Q: What does r2SCAN meta-GGA give for ZrSi2-type Ge2Hf (+1% biaxial strain in the (001) plane, other dimensions held)?
A: The N(E) within ~0.2 eV of E_F is 0.270 states/eV per atom, the E_strained − E_unstrained is 2.818 meV per atom and the average of the two in-plane principal stresses (tension taken as positive) is 2.667 GPa.

Task: estimate the revPBE+SOC result for Heusler MnNi2Sn (Fm-3m).
Answer: N(E) within ~0.2 eV of E_F 0.644 states/eV per atom, ⟨v_F⟩ 4.499 10⁵ m/s and maximum site-projected spin moment 3.599 Bohr magnetons

Q: What does DFT-LDA give for Ga4ISe2S (Cm) (remark: doubtful: it relaxed to a cell whose proportions differ from the given one's by over 8%)?
A: The N(E) within ~0.2 eV of E_F is 0.381 states/eV per atom.

Task: estimate the DFT-LDA result for AgIn2Sn2 (I4/mmm).
Answer: N(E) within ~0.2 eV of E_F 0.394 states/eV per atom

Task: estimate the SCAN result for MgAg (Pm-3m) (on the lattice of YAg).
Answer: N(E) within ~0.2 eV of E_F 0.314 states/eV per atom and ⟨v_F⟩ 13.32 10⁵ m/s

Task: estimate the r2SCAN meta-GGA result for NRuV (I-4m2).
Answer: N(E) within ~0.2 eV of E_F 0.786 states/eV per atom

Task: estimate the GGA-PBEsol result for AuCeSn (P6_3mc) (-1% uniaxial strain along [0001]) (remark: doubtful).
Answer: N(E) within ~0.2 eV of E_F 2.020 states/eV per atom

Q: What does r2SCAN meta-GGA give for GeSi (P2/c)?
A: The N(E) within ~0.2 eV of E_F is 0.359 states/eV per atom.

Task: estimate the DFT-LDA result for Ir (Fd-3m).
Answer: N(E) within ~0.2 eV of E_F 1.726 states/eV per atom

Task: estimate the GGA-PBEsol result for a 2D form of Se3SnTeZr (+3% biaxial strain in its plane).
Answer: N(E) within ~0.2 eV of E_F 0.188 states/eV per atom, E_strained − E_unstrained 15.70 meV per atom and average in-plane stress (tensile positive) 1.847 N/m

Q: What does GGA-PBEsol give for WMo3 (P4/mmm) (+1.5% biaxial strain in the (001) plane, other dimensions held)?
A: The N(E) within ~0.2 eV of E_F is 0.572 states/eV per atom, the ⟨v_F⟩ is 4.752 10⁵ m/s and the average of the two in-plane principal stresses (tension taken as positive) is 9.511 GPa.

Task: estimate the LDA (VWN) result for GeRu2Si (P4/mmm) (at 8 GPa) (remark: doubtful).
Answer: N(E) within ~0.2 eV of E_F 0.144 states/eV per atom